{"compound": "amorphous Si2N2O with 1.7 NH2, 3.4 OH and 3.4 NH per nm²", "system": "RuO4 adsorbed, 1.18 nm² cell", "method": "HSE06-D3(BJ)//r2SCAN+rVV10", "remark": "not checked against measurements; an electron probably moves on adsorption; one patch of a glass that a learned potential made; the slab has a lower form", "molecular adsorption energy (negative if bound) [eV]": -0.55}